* bilayer of HfSSe (Se-Hf-S from the bottom) on GaSe midway between AbbA BaC and AbbA CbA stacking, stacking sequence read from the bottom up, capital letters denote anions, lattice-matched by strain: DFT-LDA (remark: not checked against measurements) relative stacking energy (AbbA BaC set to zero) 5.60 meV per unit cell, perpendicular distance between facing atomic planes of neighbouring layers 3.142 Å, potential step (top vacuum minus bottom vacuum) -18.8 mV
* o-hafnia (space group Pca21), nitrogen dopant on an oxygen site complexed with a hydrogen interstitial, charge -1, spin 1/2, on the O site with 3 Hf at a mean 2.10 Å, about C1 symmetry, nucleus: Hf with 7 O at 2.06 to 2.26 Å, with the most spin: PBEsol on HSE06 geometries (remark: this charge is never the stable one; the electron may be partly the host's own) Voronoi spin population of the atom 0.218 electrons
* hydroxylated hexagonal La2O3(0001), with 10.0 OH per nm², O atom (in AlClHO; bonded to H and Al; accepting an H bond from O) of the adsorbed product of the step O-AlMeCl* + H2O → O-AlCl(OH)* + CH4 (earlier: AlMe2Cl monomer binds at O-H and loses Me as CH4), coverage 0.83 per nm²: r2SCAN+rVV10 (remark: one of several forms of this termination; the surface is metastable, as it has a lower form; the product may have lower forms) bond distance R(O–H) 0.96 Å, bond distance R(O–Al) 1.73 Å, length of the hydrogen bond accepted from oxygen, measured between H and the acceptor 2.04 Å, vertical offset Δz from the highest non-H atom of the pre-adsorption surface 2.1 Å
* amorphous In-Ga-Zn-O (In:Ga:Zn = 4:2:3), Ga atom (bonded to 4 O and 1 H; to 4 O without the defect; 1.76 Å from the defect) at an O vacancy with one H 3.7 Å away (charge -1; as H on metal; the missing O was bonded to 1 In, 1 Ga and 2 Zn; the metals nearest to the vacant site are Zn at 1.6 Å, In at 2.0 Å, In at 2.2 Å, Zn at 2.3 Å and Ga at 3.0 Å): LAK on r2SCAN geometries (remark: such values missed their lab check; a learned potential made the glass; it may ionize in a larger cell; metals trap two of the electrons, and in HSE06 such forms are almost never as stable as charge +1) ⁷¹Ga quadrupole coupling constant (C_Q) 9.9 MHz
* SiO2(101) (α-cristobalite, 4.9 single silanols/nm²), loss peak (mostly the O-H stretch of weakly hydrogen-bonded OH bonded to Si; the lower in wavenumber of 2 such) in the infrared difference spectrum (after less before, reacting groups only, field normal to the surface, 20 cm-1 line width) of the step O-HfCl3* + O → O-HfOCl2* + Cl (earlier: HfCl4 binds at O-H and loses Cl as HCl), cell area 1.6 nm²: r2SCAN+rVV10 (remark: such values missed their lab check in r2SCAN+rVV10; the product may have lower forms) harmonic wavenumber 3708 cm^-1
* amorphous In-Ga-Zn-O (In:Ga:Zn = 3:2:1), Zn atom (bonded to 4 O; 3.90 Å from the defect) at interstitial H (charge -1; as a hydroxyl; nearest metals Ga at 2.4 Å, In at 2.7 Å, Ga at 2.8 Å, Ga at 3.0 Å and Ga at 3.0 Å): DFT (r2SCAN) (remark: not checked against measurements; a learned potential made the glass; metals trap two of the electrons, and in HSE06 such forms are almost never as stable as charge +1; without the cell's charged background, about 0.2 eV higher per unit of positive charge; with the core hole its sign may differ) initial-state Zn 1s core-level shift (CLS) from the mean Zn binding energy in the defect-free film 0.18 eV, ΔEB(Zn 1s, initial state) with respect to the same site in the defect-free cell 0.06 eV
* gaseous Cu(PF3), name: (trifluorophosphine)copper: binary-encounter-Bethe (BEB) theory on G0W0 levels//ωB97X-D3(BJ) (remark: not checked against measurements) k_ion (Maxwellian electrons, kBT = 2 eV) 1.1e-15 m³/s, k_ion (Maxwellian electrons, kBT = 3 eV) 4.7e-15 m³/s, k_ion (Maxwellian electrons, kBT = 5 eV) 1.9e-14 m³/s, k_ion (Maxwellian electrons, kBT = 10 eV) 7.3e-14 m³/s
* uncovered (0001) face of ruthenium, surface Ru atom (bonded to H and 9 Ru; level with the adsorbate-free surface's top heavy atom) beside intact adsorbed Mo(NtBu)2(NMe2)2, adsorption density 0.63 nm⁻²: r2SCAN ΔSCF on r2SCAN+rVV10 geometries (remark: its lab check passed, but had no case like this; partly dissociated, with a bond stretched by over 18%) Ru 3d5/2 BE (vs. EF, one-point calibration to experiment) 279.64 eV, Ru 3d5/2 binding energy shift relative to the substrate peak -0.35 eV, Ru 3d5/2 initial-state shift vs. the substrate line -0.29 eV, final-state contribution to the Ru 3d5/2 core-level shift relative to the substrate peak -0.06 eV
* Si2Cl6* → 2 SiCl3* over the (111) face of C54-structured TiSi2, Si-terminated and bearing 8.8 CH3 per nm², surface cell area 1.36 nm²: RPBE//rev-vdW-DF2 (remark: the surface itself rearranges; the layer rearranges into a higher form than its reference, and a lower one may exist; may include a further rebuilding of the surface; only an estimate, as no saddle converged; the clean surface's value is doubtful) ΔΔE_TS (covered − clean, each vs. gas phase) 5.30 eV
* Si(111) covered with hydrogen except at the reacting site, band of the wag of SiH2 bonded to two Si (one mode per cell) at the reacting site after the step Si2H6(g) → Si2H5* + H* (at two neighbouring top atoms (bare Si and bare Si)), cell area 1.2 nm²: DFT (PBEsol) (remark: the product may have lower forms) harmonic wavenumber 659 cm^-1
* added chlorine atom in amorphous Ta75Si25, in one cell, at the highest saddle of the easiest endless path, with nearby atoms Ta 2.31, Si 2.52, Ta 2.54, Ta 2.68, Ta 2.71 Å away, without zero-point energy: PBEsol on rescaled r2SCAN geometries (remark: not checked against measurements; for H in metallic glasses such barriers are mostly above the measured ones; a learned potential made the glass) permeability activation energy EΦ per atom referenced to Cl2(g) 3.00 eV
* monoclinic gallium(III) oxide, aluminum dopant on a gallium site complexed with a vacant oxygen site, Ga site: 6-fold O coordination, mean distance 2.00 Å, O site: 3-fold Ga coordination, mean distance 1.87 Å, net moment 1 μB (q = +1) and 0 μB (q = 0), metastable geometry for q = +1: DD-r2SCAN (remark: one charge is never the lowest (negative U); the pair isn't bound at some charges; such values missed their lab check) vertical PL energy, conduction band electron captured by the defect at q = +1 1.21 eV, vertical photoionisation energy for electron release from charge state 0 4.10 eV
* initially adsorbate-free Al(110) slab with F added at an areal density of 2.2 nm⁻², recoil ejection of AlF from the surface, recoil: 2.483 eV to whole AlF, direction: outward normal, Al-Al bonds to surface: 7, depth of group's Al below highest atom: 1.67 Å, cell: 0.90 nm², temperature: 0 K, one trajectory: r2SCAN molecular dynamics largest displacement of any substrate atom when the AlF fragment breaks free of the surface 0.16 Å
* amorphous In-Ga-Zn-O (In:Ga:Zn = 5:1:3), Zn atom (bonded to 3 O and 1 H; to 4 O without the defect; 1.72 Å from the defect) at an O vacancy holding one H (charge -1; as H on metal; the missing O was bonded to 2 In and 2 Zn; nearest metals In at 1.7 Å, In at 2.0 Å, Zn at 2.3 Å, Zn at 2.9 Å and Ga at 3.6 Å): HSE06 on r2SCAN geometries (remark: such values missed their lab check; a learned potential made the glass; it may ionize in a larger cell; metals trap two of the electrons, and in HSE06 such forms are almost never as stable as charge +1) zinc-67 quadrupolar coupling C_Q -37.5 MHz
* adsorbed Ir(acac)(CO)2 → adsorbed Ir(acac)(CO) + adsorbed CO on Ir(211) pre-covered by CH3 at 6.6 nm⁻², 1.82 nm² cell, acac: acetylacetonate: optB88-vdW//rev-vdW-DF2 (remark: the same calculation in rev-vdW-DF2 missed its lab check on clean surfaces' barriers) ETS − EIS, with the adsorbed reactant as initial state 0.08 eV, transition-state level on the energy profile, with the gas-phase reactant as zero -1.38 eV, ΔΔE_TS (covered − clean, each vs. gas phase) 2.86 eV
* V_N + 2H defect close to the interface of Si3N4 on the polar faces of Al0.25Ga0.75N, 1.2 Å into amorphous Si3N4 from interface 1 (metal-polar Al0.25Ga0.75N(0001)/Si3N4): hybrid DFT (HSE06) (remark: one site in one model; not checked against measurements) binding energy against dissociation into 2 free H atoms (positive = bound), with charge +2 conserved 5.60 eV, binding energy against dissociation into 2 free H atoms (positive = bound), with charge +1 conserved 5.38 eV, binding energy against dissociation into 2 free H atoms (positive = bound), with charge 0 conserved 4.34 eV, binding energy against dissociation into 2 free H atoms (positive = bound), with charge -1 conserved 4.46 eV, Eb relative to 2 isolated H atoms (Eb > 0 if bound), EF at midgap of Al0.25Ga0.75N 5.38 eV, energy to remove 2 H atoms to the free-atom limit, Fermi level at the bottom of the Al0.25Ga0.75N conduction band 4.46 eV